DFT results

[r²SCAN] titanium impurity at the CSL Σ5 (310)[001] symmetric tilt boundary in fcc rhodium, substituting for Rh 2.9 Å from the boundary plane, one solute atom per 0.91 nm² (remark: this method missed its lab check): solute segregation energy, referenced to a substitutional site in bulk Rh (negative values favour segregation) = 0.05 eV